First-principles data

crystal, system, functional, remark, ²H QCC (C_Q) [MHz], quadrupole asymmetry parameter η
amorphous InGaZnO4, "H atom (neighbours Zn at 1.62 Å (which has 3 O), Ga at 1.83 Å (5 O); nearest O at 2.48 and 2.58 Å) at interstitial H (charge -1; as H on metal; nearest metals Zn at 1.6 Å, Ga at 1.8 Å, Ga at 2.7 Å, In at 3.1 Å and Ga at 3.3 Å)", LAK on r2SCAN geometries, "such values missed their lab check, which had only other elements; a learned potential made the glass; usually not the lowest form at this charge", 0.068, 0.26